crystal; space group; theory; net magnetic moment [μB per atom]
hexagonal Fe₇Si₄; P6̄m2, #187; r²SCAN; 1.35